First-principles data

amorphous SiO2 with 4.1 OH per nm², reaction O-H* + MoF6 → O-MoF5* + HF at a full inhibitor layer of bis(dimethylamino)dimethylsilane (bound by SiMe2(NMe2)2 + H* → SiC4H12N* + C2H7N; 2.1 per nm²), less one molecule per cell,, 1.45 nm² cell, gas at 10 Pa
functional: transition-state theory on HSE06-D3(BJ)//r²SCAN+rVV10
remark: not checked against measurements; its electronic state is in doubt; one patch of a glass that a learned potential made; the reference layer relaxed to a lower form; the slab has a lower form; with estimated vibrations
activation energy for reaction out of the adsorbed state from the Arrhenius equation at 400 °C: 1.07 eV
log10 of the rate constant from the adsorbed state in s⁻¹ at 400 °C: 4.0

bare Rh(111) slab, surface Rh atom (bonded to 9 Rh, and to Se of the adsorbate; 0.1 Å above the adsorbate-free surface's top heavy atom) beside reacted H2Se (split into Se (on Rh) and 2 × H (on Rh)), at a coverage of 1.01/nm²
functional: r²SCAN on r²SCAN+rVV10 geometries
remark: other products may be lower
ground-state Bader charge of Rh: -0.03 e
q_Bader(Rh) with the core hole (hole charge included): -0.15 e

adsorbate-free Cu(100) surface, ordered monolayer of the phosphonic acid C12H11O3P (R-PO(OH)2 → RPO3H* + ½ H2, R = biphenyl-4-yl), packing density 3.94 molecules/nm², 2 per supercell
functional: r²SCAN+rVV10 on rev-vdW-DF2 geometries
remark: this kind of calculation missed its lab check; such changes were mostly too negative
work function shift relative to the uncoated surface: -1.78 eV

gaseous TaO2, name: tantalum dioxide
functional: r²SCAN-D4//ωB97X-D3(BJ)
remark: not checked against measurements
vertical ionization potential: 8.81 eV
adiabatic ionisation potential (AIP): 8.74 eV
EA (vertical): 1.90 eV
adiabatic electron affinity (AEA): 1.92 eV
negative-ion vertical detachment energy: 1.99 eV

freestanding ZrO₂ membrane with (010) faces and 6 cation layers, derived from the monoclinic P21/c polymorph, 2 NH₃(ads) per side per cell, cell area 27 Å²
functional: r²SCAN+rVV10
remark: not checked against measurements
cation sublattice layer spacing L1–L2 (L1 at the surface, both faces averaged): 2.617 Å
cation sublattice layer spacing L2–L3 (L1 at the surface, both faces averaged): 2.625 Å
cation sublattice layer spacing L3–L4 (L1 at the surface, both faces averaged): 2.614 Å

amorphous form of InGaZnO₄, O atom (bonded to 1 In and 2 Ga; 2.45 Å from the defect) at an O vacancy holding one H (charge -1; as H on metal; the missing O was bonded to 3 In and 1 Ga; nearest metals Ga at 1.5 Å, Zn at 1.9 Å, Ga at 2.2 Å, Zn at 3.2 Å and Ga at 3.3 Å)
functional: LAK on r²SCAN geometries
remark: such values missed their lab check; a learned potential made the glass; metals trap two of the electrons, and in HSE06 such forms are almost never as stable as charge +1
NQCC C_Q for ¹⁷O: 5.86 MHz

two-atom system of uncharged F and Bi in free space, lowest electronic state found, relative to the separated-atom limit
functional: scalar-relativistic ωB97M-V
remark: not checked against measurements; lacks spin-orbit coupling, which matters here
interaction energy at a separation of 1.5 Å: 3.400 eV
interaction energy at a separation of 1.6 Å: -0.080 eV
interaction energy at a separation of 1.8 Å: -3.246 eV

Mo(110), with half a layer of O in threefold hollows (2×1), C atom (bonded to 2 O and C) of intact adsorbed EtCOOH, coverage 0.89 per nm²
functional: r²SCAN ΔSCF on r²SCAN+rVV10 geometries
remark: not checked against measurements
C 1s binding energy plus adsorbate-free surface work function, minus the 1s binding energy of C bonded to 2 O and C in gaseous propionic acid: -2.32 eV
initial-state part of the C 1s shift (relative to C bonded to 2 O and C in gaseous EtCOOH, after adding the adsorbate-free surface's work function): 2.23 eV
final-state (screening) part of the C 1s shift (relative to C bonded to 2 O and C in gaseous EtCOOH, after adding the adsorbate-free surface's work function): -4.55 eV

•N≡Ga3 center near the Si₃N₄ interface with polar GaN surfaces, 0.8 Å into the GaN from interface 2, the N face, (000-1), of GaN against Si3N4, total charge 0, reaction: N-H + H′2 → N-H′ + HH′
functional: r²SCAN+rVV10
remark: one path at one site in one model; an end point may not be fully relaxed; more than one step, with one saddle converged; not checked against measurements
reverse activation energy: 0.78 eV

CH₂CHCH* → CHCHCH* + H* on the Si-terminated TaSi₂(10-12) surface
functional: optB88-vdW//rev-vdW-DF2
remark: the same calculation in rev-vdW-DF2 missed its lab check
activation energy from the adsorbed reactant: 0.68 eV

uncovered (111) face of In₂O₃ in its bixbyite form, C atom (in C2H3O2; bonded to 3 H and C) of reacted acetic acid (split into C2H3O2 (on In) and H (on O)), at a coverage of 0.56/nm²
functional: r²SCAN on r²SCAN+rVV10 geometries
remark: other products may be lower
ground-state Bader charge of C: 0.00 e
q_Bader(C) with the core hole (hole charge included): -1.09 e
increase in the adsorbate's Bader electron population with the core hole (an overestimate of the charge transfer): 0.15

a-In–Ga–Zn–O with cation ratio In:Ga:Zn = 4:2:3, In atom (bonded to 4 O; 3.39 Å from the defect) at an O vacancy (charge +2; the missing O was bonded to 2 In, 1 Ga and 1 Zn; nearest metals In at 2.0 Å, Zn at 2.3 Å, Ga at 2.3 Å, In at 2.7 Å and In at 3.4 Å)
functional: LAK on r²SCAN geometries
remark: such values missed their lab check, which had only other elements; a learned potential made the glass; the structure isn't a minimum in HSE06
¹¹⁵In nuclear quadrupole coupling constant (C_Q): -171 MHz

InGaZnO₄ in the R3m structure with 11.1% Zr occupancy of the Zn positions (dopant density 1.4×10²¹ cm⁻³), crystal with separate Ga and Zn layers, neutral dopants in a periodic supercell, undoped r2SCAN lattice parameters, without SOC
functional: r2SCAN
remark: not checked against measurements
electron–dopant scattering potential (rms matrix element × cell volume) for states 0.73 Å⁻¹ apart and 1.51 eV from the band edge: 6 eV Å³

the gas-phase reaction WF6 + Si(OSiH3)3 → WF5 + SiF(OSiH3)3, second reactant: a molecular model of an E′ centre, which is a threefold Si with an unpaired electron; surface modeled: silica
functional: PW6B95-D3(BJ)//ωB97X-D3(BJ)
remark: not checked against measurements; strong spin-orbit coupling is left out
reaction enthalpy ΔHr (298 K): -185.6 kJ/mol

hydroxylated m-HfO₂(-111) slab with 2.3 singly coordinated and 2.3 bridge-bonded OH groups per nm² of surface, Hf atom (in C8H20HfN2; bonded to 2 N, and to 4 O of the surface) of the adsorbed product of the step O-H* + O-Hf(NEt2)3* → (O)2Hf(NEt2)2* + HNEt2 (earlier: Hf(NEt2)4 binds at O-H and loses NEt2 as HNEt2), at a coverage of 0.76/nm²
functional: HSE06 ΔSCF on r²SCAN+rVV10 geometries
remark: its lab check passed, but had no case like this; the product may have lower forms; less sure for a transition metal in a compound
EB(Hf 4f7/2) − EB(substrate Hf 4f7/2): -1.00 eV

splitting of the adsorbed acetylacetonate complex CoO(acac) into surface-bound Co(acac) and O species on Co(0001), acac: acetylacetonate
functional: harmonic transition-state theory on RPBE//rev-vdW-DF2
remark: the saddle has no imaginary mode on a rigid slab
lg(k_fwd/s⁻¹) at 200 °C: 2.3
lg(k_fwd/s⁻¹) at 300 °C: 4.0
lg(k_fwd/s⁻¹) at 400 °C: 5.2
log10 of the backward rate constant in site⁻¹ s⁻¹ at 300 °C and unit coverages: 12.8

SiO₂/4H-SiC structure with polar interfaces, Si atom (bonded to 1 F at 1.57 Å and 3 O at 1.60 to 1.62 Å; bonded to the added F; 3.7 Å into the amorphous SiO2 from the interface at the Si face (0001) of 4H-SiC) at an O dangling bond (backed by one Si) with F in place of the O (charge 0; 3.3 Å into the amorphous SiO2 from the interface at the Si face (0001) of 4H-SiC) in a stack
functional: PBEsol ΔSCF on HSE06 geometries
remark: atoms' shifts narrowly missed their lab check; one small model of the interface; the frozen core made Si's shifts 12% too large in test molecules; includes this model's interface dipole
Si 2p binding energy shift with respect to the average in the interior of defect-free 4H-SiC: 2.65 eV
initial-state contribution to the Si 2p core-level shift relative to the mean line position inside defect-free 4H-SiC: 0.97 eV
screening term in ΔEB(Si 2p), with the mean line inside the defect-free 4H-SiC taken as zero: 1.68 eV

Cl-terminated Si(001)-(2×1) with rebonded SB steps, reaction SiH3(g) + Cl* → SiH3Cl(g) (abstraction by a radical) at a surface Si atom that is rebonded to a step, A = 4.73 nm² per surface cell
functional: r²SCAN+rVV10
remark: an electron probably moves on adsorption; the surface has already gained unpaired spins
ZPE correction to the activation barrier, relative to the adsorbed state: -0.03 eV
zero-point vibrational contribution to ΔE_ads in the pre-reaction state: 0.15 eV

H₃O⁺-promoted acid hydrolysis of the B–O bond of the B(OH)₂–OSi(OH)₃ cluster in water (model of borosilicate glass), 1 M etchant, 3 more waters treated explicitly, associative channel
functional: ωB97M-V/C-PCM//B3LYP-D4
remark: this method missed its lab check; the change with temperature is unreliable; probably too high, as the hydronium must stay beside the bond
log10 of the pseudo-first-order Eyring rate constant per bond in s⁻¹ at 80 °C and 1 mol/L etchant: -0.4
log10 of the pseudo-first-order Eyring rate constant per bond in s⁻¹ at 160 °C and 1 mol/L etchant: 0.1

a-MoO₃ with 4.1 OH/nm² (Mo native oxide model), reaction O-H* + Mo(cht)(CO)3 → O-Mo(CO)3(cht·H)* (Mo(cht)(CO)3 = tricarbonyl(cycloheptatriene)molybdenum), in-plane cell area 1.46 nm², pressure of the gas 10 Pa
functional: transition-state theory on r²SCAN+rVV10
remark: this method missed its lab check on sticking probabilities; an electron probably moves on adsorption; its electronic state is in doubt; one patch of a glass that a learned potential made; with estimated vibrations
log10(ν / s⁻¹) of the reaction out of the adsorbed state at 250 °C: 12.0
log10 of the rate constant from the adsorbed state in s⁻¹ at 250 °C: -7.7

a-In–Ga–Zn–O with cation ratio In:Ga:Zn = 2:2:1, O atom (bonded to 4 In at 2.09 to 2.39 Å), pristine structure from quench run 7
functional: HSE06 on r²SCAN geometries
remark: such values missed their lab check; a learned potential made the glass
NQCC C_Q for ¹⁷O: -1.14 MHz

near-interfacial V_O in an amorphous Al₂O₃/InGaZnO₄ bilayer, both layers amorphous, a-InGaZnO₄ side, 6.4 Å from interface 1, local coordination 2 In + 2 Zn, Fermi level at the valence band maximum of a-InGaZnO₄, O₂ molecule reference
functional: HSE06
remark: one site in one model; the defect moves or rebonds away from this site; not converged with the cell's size; a lower structure may be missing; not checked against measurements
formation energy for a defect charge of +2: -2.91 eV

AlN(0001) surface terminated by NH₂ on three quarters of the top Al and by NH₃ on the remaining quarter, reaction Ru(dmbd)(CO)3 → Ru(dmbd)(CO)2* + CO (Ru(dmbd)(CO)3 = tricarbonyl(2,3-dimethylbutadiene)ruthenium), in-plane cell area 1.00 nm², pressure of the gas 10 Pa
functional: transition-state theory on ωB97M-V//r²SCAN+rVV10
remark: r2SCAN+rVV10 missed its lab check on sticking probabilities; a lower path may exist; the polar slab has an unscreened field; the saddle may be that of another motion
activation energy for reaction out of the adsorbed state from the Arrhenius equation at 250 °C: 1.69 eV
log10 of the rate constant from the adsorbed state in s⁻¹ at 250 °C: -2.1
log kb (base 10, backward reaction, s⁻¹) at 250 °C: 6.0
log10 of the reaction probability per surface collision at 250 °C: -14.3

aniline adsorbed on β-Si3N4(0001) with 6.0 NH2 and 6.0 NH per nm², adsorbed as the whole molecule, 0.67 per square nanometre
functional: r²SCAN+rVV10
sum of the net atomic Bader charges over the adsorbate: -0.04 e
change in vacuum level on adsorption: 0.54 eV